Q: What does PW91 give for a Ga-on-Li substitution (site 2 of 2) in Li₄BaNaSi₂ [Pmm2, No. 25] (6.25% Ga substitution) (remark: doubtful)?
A: The near-Fermi-level density of states (DOS, window half-width ≈ 0.4 eV) is 0.279 states/eV per atom.

Q: What does DFT (PBEsol) give for a Te-on-S substitution in a sheet of TiSSe (1 of 12 replaced)?
A: The lattice constant a is 3.426 Å, the height difference Δz between the highest and lowest atoms is 3.438 Å, the average distance from the dopant site to its 3 nearest neighbors is 2.745 Å and the change in the in-plane area per atom is 0.754 %.

Task: estimate the PBE+SOC result for YInGaAlN₄ [Cm, No. 8].
Answer: hole effective mass m_h* harmonically averaged over directions 1.686 m₀

Q: What does r2SCAN meta-GGA give for ordered AgAl₀.₅Ga₀.₅AsI [C2, No. 5] (remark: doubtful: it includes the strain energy of another functional's geometry)?
A: The formation energy from the elements is -0.3 eV per atom.

Q: What does DFT (PBEsol) give for rutile CoF₂(100) surface (11.5-Å-thick slab)?
A: The surface formation energy is 0.7 J m-2.

Task: estimate the DFT (PBEsol) result for PtAu(10-10) surface [R-3m, No. 166] (5.8-Å-thick slab).
Answer: work function Φ 5.6 eV

Q: What does CHGNet 0.3.0 (machine-learned potential) give for MoWO6 [P4mm] (remark: doubtful: the cell and its end members may not have kept one structure)?
A: The enthalpy of mixing ΔH_mix from the P4/nmm end members WO₃ and MoO₃ is 1.368 meV atom⁻¹.

Task: estimate the DFT (PBE) result for a neutral O interstitial in Sc2TiSiO7 [Cm] (33-atom cell).
Answer: computed max. energy gap near E_F 3.628 eV and computed energy gap between occupied and unoccupied states 3.628 eV